SrPt2ZnGe, slab cut parallel to the (100) plane, thickness: approx. 9 Å, indexing: ordered cell
functional: hybrid DFT (HSE06)
calculated bandgap energy: 0.0 eV

BaSrAu2P2 (I-4m2)
functional: hybrid DFT (HSE06)
calculated bandgap energy: 0.0 eV